[HSE12s] Pt1 Se6 Ti3 (R-3, rhombohedral), neutral Pt on the Ti site (site 2 of 2), 30 atoms per supercell (remark: doubtful: the average over energy may be far from the value at the Fermi level itself, and can even change the other way): average DOS within approximately ±0.4 eV of the Fermi level = 0.344 states/eV per atom
[r²SCAN] Pt1 Si3 Y2 (P6/mmm, hexagonal), Cu-on-Pt substitution, 1/4 substitution: average DOS within approximately ±0.4 eV of the Fermi level = 0.315 states/eV per atom
[AM05] Al12 V1 (Im-3, cubic), Hg-on-Al substitution, 1/24 substitution: average DOS within approximately ±0.4 eV of the Fermi level = 0.547 states/eV per atom
[WC] Pd1 V2 (Fd-3m, cubic): average DOS within approximately ±0.4 eV of the Fermi level = 0.983 states/eV per atom